Simulation summary

Calculations on Sr3HfFeRuO9 [P3m1, trigonal] with SevenNet-0 (machine-learned potential) (remark: doubtful: the cell and its end members may not have kept one structure) yield a ΔE_mix vs. P-3m1 Sr3HfFe2O9 and P-3m1 Sr3HfRu2O9 of -64.16 meV per atom.